| crystal | space group | functional | volume [Å³ per atom] |
|---|---|---|---|
| K₂HgBr₃Cl | Cm, #8 | HSE06 | 34.0 |